Formula; Symmetry; Case; Functional; Remark; Result
InGaAlP3; P3m1; -; GFN1-xTB (tight binding); -; "G_Hill 33.74 GPa; E_VRH 87.39 GPa; C11 120.7 GPa; C12 47.32 GPa; C13 42.04 GPa; C33 136.3 GPa"
Sr2ScNbO6; Amm2; +3% biaxial strain in the (010) plane, other dimensions held; DFT (PBEsol); doubtful; "hole eff. mass (directional harmonic avg.) 1.528 m_e; strain energy 20.93 meV atom⁻¹"